At the r2SCAN+rVV10 level, the removal of one surface atom as GeBr(g) on H-terminated Ge(111) (one H per top Ge atom) with 2.4 H per nm² replaced by Br (1.25 nm² slab cell) (remark: not checked against measurements; an upper bound) shows a removal energy at the easiest site found, with any ligands taken from the surface of 5.06 eV.